r²SCAN ΔSCF on r²SCAN+rVV10 geometries predicts that an O atom (bonded to 3 Ta of the surface; one of 3 alike) of reacted RuO4 (split into ORu (on Ta) and 3 × O (on Ta)) on pristine tantalum (110) substrate (coverage 0.81 per nm²) (remark: not checked against measurements; other products may be lower) has an O 1s BE shift (after adding the work function of the surface without adsorbates, reference: O attached to Ru in RuO4 vapor) of -3.89 eV, an O 1s BE shift, initial-state part (adsorbate-free surface WF added, reference: O bonded to Ru in gas-phase RuO4) of -1.12 eV and an electronic relaxation part of the work-function-corrected oxygen 1s XPS shift vs. O attached to Ru in RuO4 vapour (Φ of the adsorbate-free surface added) of -2.77 eV.

DFT (r2SCAN) predicts that an O atom (bonded to 2 In and 2 Ga; to 1 In and 2 Ga without the defect; 2.85 Å from the defect) at an O vacancy with one H 2.6 Å away (charge -1; as H on metal; the missing O was bonded to 2 In and 1 Ga; the metals nearest to the vacant site are In at 1.4 Å, In at 1.9 Å, Ga at 2.2 Å, In at 3.4 Å and In at 3.4 Å) in amorphous In-Ga-O with In:Ga = 2:1 (remark: such values missed their lab check; a learned potential made the glass; metals trap two of the electrons, and in HSE06 such forms are almost never as stable as charge +1) has a nuclear quadrupole coupling constant C_Q of ¹⁷O of 2.46 MHz and an asymmetry η_Q of the quadrupole coupling tensor of 0.54.

DD-PBE0 on HSE06 geometries predicts that La on Hf's site next to a vacancy of O in HfZrO4 in Pc (polar orthorhombic phase, Hf and Zr in alternate (001) planes, charge +2, spin 1/2, on the O site with 2 Hf and 1 Zr at a mean 2.11 Å, about C1 symmetry, nucleus: Zr with 7 O at 2.03 to 2.28 Å, 2.28 Å from the atom with the most spin) (remark: the defect's images may have set the spin's place; the isotropic part is numerically unsure by about 3 MHz; the isotropic part lacks core polarization) has an isotropic component of the ⁹¹Zr hyperfine tensor of 4.74 MHz.

harmonic transition-state theory on RPBE//rev-vdW-DF2 gives the reaction Rh(EtCp)(CO)2* → Rh(cyclo[C(CHCH3)CHCHCHCH])(CO)2* + H* on Rh(111) precovered with 10.2 O per nm² (1.57 nm² cell) (remark: the barrier may be far too high, as the path may not begin at the reactant's lowest pose; may be too fast, as any rise to the separated fragments isn't counted) a log10 of the reactive uptake coefficient at 300 °C, excluding site blocking by the layer of -22.9.

PW6B95-D3(BJ)//ωB97X-D3(BJ) predicts that the bimolecular gas-phase exchange CrO2Cl2 + AlH(CH3)2 → CrH(O)2Cl + Al(CH3)2Cl (remark: not checked against measurements; one step's saddle wasn't found in DFT) has a 298 K enthalpy of the transition structure for elementary step 1 of 2 on the singlet PES relative to infinitely separated reactants of -21.4 kJ/mol.

DFT (r2SCAN) predicts that a Ga atom (bonded to 4 O; 2.92 Å from the defect) at interstitial H (charge -1; as a hydroxyl; nearest metals Zn at 2.2 Å, Zn at 2.5 Å, Ga at 2.5 Å, Ga at 2.7 Å and Ga at 2.7 Å) in amorphous Ga-Zn oxide (Ga:Zn = 2:1) (remark: not checked against measurements; a learned potential made the glass; the structure isn't a minimum in HSE06; metals trap two of the electrons; includes a lasting rearrangement of the glass; without the cell's charged background, about 0.2 eV higher per unit of positive charge; with the core hole its sign may differ) has a Ga 1s binding energy shift without final-state effects, relative to the Ga average in the defect-free film of -0.51 eV and a defect-induced initial-state shift in the Ga 1s binding energy of the same atom of -0.20 eV.

optB88-vdW on rev-vdW-DF2 geometries predicts that an ordered monolayer of the thiol C6HF5S (R-SH → RS* + ½ H2, R = pentafluorophenyl) on pristine (0001) facet of Ru (3.97 molecules per nm², 2 per cell) (remark: not checked against measurements) has a reaction energy per molecule relative to the uncoated surface and gas-phase molecules (negative = favorable) of -2.44 eV.

LAK on r²SCAN geometries gives the nearest metal to an H on metal at an O vacancy holding one H (charge +1) in amorphous In-Ga-Zn oxide (In:Ga:Zn = 5:1:6) (remark: such values missed their lab check; a learned potential made the glass; some sites include a lasting rearrangement of the glass) a mean absolute ⁶⁷Zn quadrupolar coupling constant C_Q over 8 sites where that atom is Zn of 17.0 MHz, a smallest absolute ⁶⁷Zn NQCC (C_Q) of 8 sites with Zn in that position of 10.4 MHz, a maximum absolute nuclear quadrupole coupling constant C_Q of zinc-67 among 8 sites where that atom is zinc of 25.8 MHz and a 1σ spread in the magnitude of C_Q(⁶⁷Zn) across 8 Zn sites of 4.9 MHz.

rev-vdW-DF2 predicts that ligand elimination from Mo((CH3)3CN)2Cl2* to Mo((CH3)3CN)Cl2* + (CH3)3CN* on the O-covered (11.4 per nm²) (110) face of molybdenum (1.75 nm² cell) (remark: this method missed its lab check on clean surfaces' barriers; the layer has a lower arrangement that the search missed; the layer rearranges into a higher form than its reference, and a lower one may exist) has a transition-state energy relative to the gas-phase reactant of -1.08 eV.

LAK on r²SCAN geometries predicts that an O atom (bonded to 3 In and 1 Zn; 2.86 Å from the defect) at an O vacancy (charge 0; the missing O was bonded to 1 In, 1 Ga and 1 Zn; nearest metals In at 1.8 Å, Ga at 2.5 Å, Zn at 2.6 Å, Zn at 2.7 Å and In at 3.3 Å) in amorphous In-Ga-Zn-O (In:Ga:Zn = 3:2:1) (remark: such values missed their lab check; a learned potential made the glass; it may ionize in a larger cell) has a nuclear quadrupole coupling constant C_Q of ¹⁷O of 2.87 MHz.

hybrid DFT (HSE06) gives a pair made of a Mg vacancy defect and F replacing O in B1 MgO (charge +1, spin 1, about Cs symmetry, nucleus: O with 6 Mg at 2.05 to 2.14 Å, 5.91 Å from the atom with the most spin) (remark: HSE06, which gave the structure, may spread the hole too far) a smallest-magnitude principal value of the ¹⁷O hyperfine tensor of 1.70 MHz, a ¹⁷O A-tensor eigenvalue of intermediate magnitude of 1.74 MHz, a principal component of A(¹⁷O) with the largest absolute value of -6.01 MHz and a core spin-polarisation contribution to A_iso(¹⁷O) of 2.06 MHz.

ωB97X-D3(BJ) gives the gas-phase protonolysis TS for Rh(CH2CHCH2)(CO)2 + CH3C(O)OH → Rh(CH3C(O)O)(CO)2 + CH3CHCH2 (singlet path) a breaking Rh–C bond length of 2.17 angstrom, a Mayer bond order (MBO) of the Rh–C bond being broken of 0.84, a breaking H–O bond length of 1.21 angstrom, a Mayer bond order (MBO) of the H–O bond being broken of 0.46, an interatomic distance R(Rh-O) of the incipient bond of 2.11 angstrom and a Mayer bond order between the bond-forming Rh and O atoms of 0.36.

PBEsol on r²SCAN geometries predicts that Ag on Al's site in RhAl in Pm-3m (rich limits set by the pure elements or spontaneous vacancies, ignoring other compounds) (remark: not checked against measurements) has a solution energy of Ag under Rh-rich conditions, relative to bulk Ag of 0.07 eV and a solution energy of Ag under Al-rich conditions, relative to bulk Ag of 2.01 eV.

r²SCAN+rVV10 predicts that the etch step SF4(g) → F (on 1 Ge) + SF3 (on 1 Ge) (SF4 breaking its S-F bond) on bare Ge(111), with adatoms and rest atoms (2×2) (1.66 nm² cell) has a fluorine–sulfur separation in the transition state for the bond that breaks of 1.88 angstrom.

DFT-PBEsol gives the band of the skeletal bend at N bonded to two C and two W (mixed with the rock of CH3 bonded to N; symmetric W-N stretch of N bonded to two C and two W; the higher in wavenumber of 2 such; one mode per cell) at the reacting site after the step SiMe3(NMe2) → SiMe3* + NMe2* on (2×1)-O on W(110), 0.5 ML, threefold hollow adsorption (1.1 nm² cell) (remark: not checked against measurements; the product may have lower forms) an IR intensity per cell from the dynamic dipole normal to the surface of 0.2 km/mol.

DFT (r2SCAN) gives Li and Ta co-doped wurtzite GaN (4.17% and 4.17% of cation sites, respectively) (stress-free, one quasi-random Ga44Li2Ta2N48 cell) (remark: not checked against measurements) an ε_⊥(0) relative to c at fixed strain of 10.07 and a static dielectric tensor component ε_33 at fixed strain of 11.46.

DFT (r2SCAN) gives an O atom (bonded to 2 In, 1 Ga and 1 Zn; 3.93 Å from the defect) at interstitial H (charge -1; as a hydroxyl; nearest metals Zn at 2.6 Å, Ga at 2.7 Å, In at 2.7 Å, In at 2.7 Å and Zn at 3.1 Å) in amorphous In-Ga-Zn-O (In:Ga:Zn = 2:1:1) (remark: such values missed their lab check; a learned potential made the glass; it may ionize in a larger cell; metals trap two of the electrons, and in HSE06 such forms are almost never as stable as charge +1) a nuclear quadrupole coupling constant C_Q of ¹⁷O of -2.57 MHz and an asymmetry η_Q of the quadrupole coupling tensor of 0.58.

optB86b-vdW on r²SCAN geometries gives Cd replacing C in V2AlC in P6_3/mmc (remark: not checked against measurements) a solution energy of Cd relative to bulk Cd and diamond of 8.61 eV.

rev-vdW-DF2 gives an ordered monolayer of the carboxylic acid C12H25NO2 (R-COOH → RCOO* + H*, R = 11-aminoundecyl, H* on a surface anion) on uncoated rutile-phase SnO2(110) (remark: not checked against measurements; sensitive to the slab's thickness; a small difference, which magnifies errors; at one density or more, not every molecule is bonded to the surface; at one density or more, protons moved, so the layer isn't quite the equation's product) a reaction energy per additional molecule as coverage goes from 3.11 to 4.66 nm⁻² (negative if favourable) of -1.9 eV.

DFT (r2SCAN) predicts that InSb (space group F-43m) doped with 4.5×10²⁰ cm⁻³ C occupying 3.12% of the Sb sublattice (periodic array of neutral dopants, at the undoped r2SCAN+rVV10 lattice) (remark: not checked against measurements) has a Δ(E_V − E_F) due to SOC for the undoped host with rigid bands at the same hole concentration p of 0.161 eV.

r²SCAN+rVV10 gives HfS2 in P-3m1 (1T polytype, in shear on (0001) along [1-100], other stresses relaxed) (remark: the indices depend on the axes' setting, which may be turned 180° about c from the usual one) a shortest Hf–S bond length at peak stress among bonds present in the unstrained crystal of 2.54 angstrom and a largest separation of initially neighbouring hafnium and sulfur atoms at the highest stress reached of 2.54 angstrom.

PBEsol on r²SCAN+rVV10 geometries predicts that an unsupported 6-cation-layer Hf0.5Zr0.5O2 (101) slab cleaved from the tetragonal P42/nmc phase (indexed on a 3.6 × 3.6 × 5.2 Å cell, Hf and Zr in alternate planes, with 2 H2O taken up on each face, doped with 1 Sr for Hf and 1 O vacancy per 45 Å² cell, dopants in the middle layers) (remark: not checked against measurements; sensitive to the arrangement of H; its sign can depend on which middle layer the dopants took) has a change in vacuum level difference upon doping (initially higher-E_vac face minus initially lower-E_vac face) of -0.06 eV.

PBEsol on HSE06 geometries predicts that a pair made of Zn replacing Al and Mg replacing Al in wurtzite AlN in P6_3mc (charge +1, spin 3/2, about C1 symmetry, nucleus: Zn with 4 N at 1.92 to 2.07 Å, part of the defect, 4.92 Å from the atom with the most spin) (remark: the ground state is unsure) has a ⁶⁷Zn quadrupolar coupling constant C_Q of -23.9 MHz and an integrated spin magnetization in the atom's Voronoi volume of 0.121 electrons.

LAK on r²SCAN geometries predicts that an O atom (bonded to 2 Ga and 1 Zn; 2.87 Å from the defect) at an O vacancy (charge 0; the missing O was bonded to 2 Ga and 1 Zn; nearest metals Ga at 1.7 Å, Ga at 1.7 Å, Zn at 2.8 Å, Ga at 3.2 Å and Ga at 3.3 Å) in amorphous In-Ga-Zn-O (In:Ga:Zn = 1:3:2) (remark: such values missed their lab check; a learned potential made the glass) has a nuclear quadrupole coupling constant C_Q of ¹⁷O of 4.82 MHz.

DFT (r2SCAN) predicts that (V_N + O) near the interface of polar-oriented GaN with overlying SiO2 (5.9 Å into the GaN from interface 2, the N face, (000-1), of GaN against SiO2) (remark: one site in one model; not checked against measurements) has a binding energy of O relative to a free O atom (positive if bound), charge state +1 before and after binding of 8.20 eV, an oxygen binding energy referenced to the free atom (Fermi energy at the GaN valence-band maximum, positive if favourable) of 8.20 eV, an O binding energy E_b (free-atom reference, positive if bound, E_F at GaN midgap) of 8.20 eV and an oxygen binding energy referenced to the isolated atom in the n-type limit (Fermi energy at the CBM of GaN, positive if favorable) of 8.20 eV.

DFT-PBEsol predicts that the band of the antisymmetric C-H stretch of CH2 bonded to two C (2 modes per cell) at the reacting site after the step O-H* + Ir(MeCp)(chd) → O-Ir(chd)* + MeCpH (chd = 1,3-cyclohexadiene) on α-cristobalite SiO2(101) surface with 4.9 single silanol groups per nm² (1.6 nm² cell) (remark: not checked against measurements; the product may have lower forms) has an IR intensity per cell from the dynamic dipole normal to the surface of 4.9 km/mol.

HSE06 on r²SCAN geometries predicts that a Ga atom (bonded to 4 O; to 5 O without the defect; 2.77 Å from the defect) at interstitial H (charge -1; as H on metal; nearest metals Ga at 1.6 Å, Zn at 2.4 Å, Ga at 2.8 Å, Zn at 2.9 Å and Ga at 3.0 Å) in amorphous In-Ga-Zn-O (In:Ga:Zn = 1:4:1) (remark: such values missed their lab check; a learned potential made the glass; usually not the lowest form at this charge) has a quadrupole interaction constant C_Q of the ⁷¹Ga nucleus of -18.9 MHz.

DFT (r2SCAN) gives interstitial K in rhombohedral LiNbO3 in R3c (remark: this charge state isn't settled) a shortest K–O bond length, q = 0 of 2.29 angstrom.

HSE06-D3(BJ)//r²SCAN+rVV10 predicts that the etch step (*Ge)(*Si)(*SiF)GeF + F(g) → (*Si)(*SiF)GeF2 + *Ge• (F• breaking the Ge-Ge back bond) on Si0.5Ge0.5(100)-(2×1) with one F per dimer atom (at a site where one Ge atom starts bonded to F at 1.74, Si at 2.40, Si at 2.47, Ge at 2.44 Å, 1.22 nm² cell) (remark: not checked against measurements; its electronic state is in doubt; one random arrangement of the alloy) has a reaction energy with the separated reactants as the zero of energy of -2.71 eV.

hybrid DFT (HSE06) predicts that Cl on O's site next to Mg on Cu's site in Cu2O in Pn-3m (in its lowest form at each charge) (remark: the supercell may bias an open shell's anisotropy; not checked against measurements) has an algebraically smallest eigenvalue of P_ij, the elastic dipole tensor, in the -1 charge state with E_F at the valence-band edge (positive if the crystal expands) of -6.8 eV, a P_2 (principal elastic dipole components ordered P_1 ≤ P_2 ≤ P_3, positive = expansive), q = -1, E_F = E_VBM of -2.1 eV and a most positive principal value of the elastic dipole tensor for charge state -1, Fermi level pinned at the VBM (positive for an expansive defect) of 1.8 eV.

harmonic transition-state theory on r²SCAN+rVV10//rev-vdW-DF2 predicts that the splitting of Co(CO)3(NO)* into Co(CO)3* and NO* on the silicon-terminated (111) face of CoSi2 already carrying 5.4 adsorbed iodine atoms per square nanometer (1.12 nm² cell) (remark: the same calculation in rev-vdW-DF2 missed its lab check on clean surfaces' barriers; only an estimate, as no saddle converged; may be too fast, as any rise to the separated fragments isn't counted) has a base-10 logarithm of the forward reaction rate constant in s⁻¹ at 200 °C of 0.2, a base-10 logarithm of the forward reaction rate constant in s⁻¹ at 300 °C of 2.2, a base-10 logarithm of the forward reaction rate constant in s⁻¹ at 400 °C of 3.5 and a log10 of the reactive uptake coefficient at 300 °C, excluding site blocking by the layer of -11.2.

transition-state theory on HSE06-D3(BJ)//r²SCAN+rVV10 predicts that the reaction N-H* + Ti(NMe2)4 → N-Ti(NMe2)3* + HNMe2 (first ligand exchange) on GaN(10-10), with one NH2 on each top Ga and one H on each top N (0.99 nm² cell) (remark: r2SCAN+rVV10 missed its lab check on barriers) has a log10 of the rate constant (s⁻¹) for reaction from the adsorbed state at 100 °C of 3.5, a log10 of the rate constant (s⁻¹) for reaction from the adsorbed state at 200 °C of 5.4, a log10 of the rate constant (s⁻¹) for reaction from the adsorbed state at 300 °C of 6.7 and a log10 of the rate constant (s⁻¹) for reaction from the adsorbed state at 400 °C of 7.7.